PBEsol run on Al4W3 (I4/mmm), on the lattice of W3Si4 finished: mean NN distance = 2.612 Å, Al-site bond distance averaged over the first neighbor shell = 2.729 Å
r2SCAN run on ordered Ga0.25Al0.75N (P3m1), +1.5% uniaxial strain along [0001], other dimensions held finished: mean NN distance = 1.907 Å, distance from aluminum to the closest atom in its first coordination shell = 1.901 Å, largest Al–ligand distance in the first coordination shell = 1.912 Å
r2SCAN run on Cd2BeTe3 (P3m1), +2.4% biaxial strain in the (0001) plane, other dimensions held finished: mean NN distance = 2.678 Å, distance from cadmium to the closest atom in its first coordination shell = 2.825 Å, largest Cd–ligand distance in the first coordination shell = 2.848 Å
PBEsol run on PdSeO4 (C2/c), +3.6% uniaxial strain along [100], other dimensions held finished: mean NN distance = 1.735 Å, distance from oxygen to the closest atom in its first coordination shell = 1.683 Å, largest O–ligand distance in the first coordination shell = 1.686 Å
r2SCAN run on GaNbY (P4/nmm), on the lattice of YNbSi finished: mean NN distance = 2.841 Å, average distance from the Ga site to its 9 nearest neighbors = 2.893 Å
r2SCAN run on LiTaPtHg (F-43m), on the lattice of LiTaPtZn finished: mean NN distance = 2.658 Å, average distance from the Hg site to its 8 nearest neighbors = 2.658 Å
r2SCAN run on AlAu2Y (Fm-3m), on the lattice of YAu2In finished: mean NN distance = 3.010 Å, average distance from the Al site to its 8 nearest neighbors = 3.010 Å
HSE06 run on LuYLi6As4 (C2/m), +3% biaxial strain in the (100) plane, other dimensions held finished: mean NN distance = 2.667 Å, distance from arsenic to the closest atom in its first coordination shell = 2.576 Å, largest As–ligand distance in the first coordination shell = 3.066 Å
r²SCAN+D3(BJ) run on InY2SbTe6 (Cm), on the lattice of Bi2InSbTe6 finished: mean NN distance = 2.938 Å, average distance from the Y site to its 6 nearest neighbors = 3.071 Å
r2SCAN run on AlB2N3 (Imm2), +2% biaxial strain in the (010) plane, other dimensions held finished: mean NN distance = 1.626 Å, distance from nitrogen to the closest atom in its first coordination shell = 1.577 Å, largest N–ligand distance in the first coordination shell = 1.675 Å
r2SCAN run on NbRbF3 (Pm-3m), on the lattice of RbVF3 (remark: doubtful: the cells may be in different spin or electronic states, so their differences needn't come from the stated change) finished: mean NN distance = 2.258 Å, average distance from the Nb site to its 6 nearest neighbors = 2.085 Å
r²SCAN+D3(BJ) run on Ti2W2S7Se (P3m1), +3% biaxial strain in the (0001) plane, other dimensions held finished: mean NN distance = 2.450 Å, distance from tungsten to the closest atom in its first coordination shell = 2.450 Å, largest W–ligand distance in the first coordination shell = 2.450 Å
r2SCAN run on CuLaO2 (P63/mmc), +1% biaxial strain in the (0001) plane, other dimensions held finished: mean NN distance = 1.972 Å, distance from oxygen to the closest atom in its first coordination shell = 1.809 Å, largest O–ligand distance in the first coordination shell = 1.809 Å
r2SCAN run on PdCsBr3 (C2/m), +4.5% biaxial strain in the (100) plane, other dimensions held finished: mean NN distance = 2.694 Å, distance from bromine to the closest atom in its first coordination shell = 2.437 Å, largest Br–ligand distance in the first coordination shell = 2.469 Å
HSE06 run on BeZnPbTe3 (Cc), on the lattice of BeZnCdTe3 finished: mean NN distance = 2.521 Å, average distance from the Pb site to its 4 nearest neighbors = 3.064 Å
r2SCAN run on CdBaO2 (P3121), on the lattice of BaZnO2 finished: mean NN distance = 2.141 Å, average distance from the Cd site to its 4 nearest neighbors = 2.096 Å
HSE06 run on cubic Mg2Si, +2% uniaxial strain along [111], other dimensions held finished: mean NN distance = 2.748 Å, distance from silicon to the closest atom in its first coordination shell = 2.748 Å, largest Si–ligand distance in the first coordination shell = 2.792 Å
r2SCAN run on Si7C (Pm), on the lattice of Ge7C finished: mean NN distance = 2.222 Å, Si-site bond distance averaged over the first neighbor shell = 2.356 Å
r2SCAN run on AuBa2O2F (R-3m), on the lattice of Ba2AgO2F finished: mean NN distance = 2.340 Å, average distance from the Au site to its 2 nearest neighbors = 2.009 Å
r2SCAN run on orthorhombic perovskite TiBaO3, +3% shear strain between [010] and [001] finished: mean NN distance = 2.061 Å, distance from barium to the closest atom in its first coordination shell = 2.773 Å, largest Ba–ligand distance in the first coordination shell = 2.976 Å
r2SCAN run on TiLiNO (P-6m2), on the lattice of LiZrNO finished: mean NN distance = 2.107 Å, average distance from the Ti site to its 5 nearest neighbors = 2.110 Å
r2SCAN run on BiInK2Cl6 (R3), +3.38% shear strain between [11-20] and [0001] finished: mean NN distance = 2.839 Å, distance from indium to the closest atom in its first coordination shell = 3.042 Å, largest In–ligand distance in the first coordination shell = 3.243 Å
r2SCAN run on Zn3SSeTe (Cm), +2.25% shear strain between [001] and [010] finished: mean NN distance = 2.408 Å, distance from selenium to the closest atom in its first coordination shell = 2.459 Å, largest Se–ligand distance in the first coordination shell = 2.478 Å
HSE06+D3 run on AlBr2 (C2/m), on the lattice of GaBr2 finished: mean NN distance = 2.330 Å, average distance from the Al site to its 4 nearest neighbors = 2.423 Å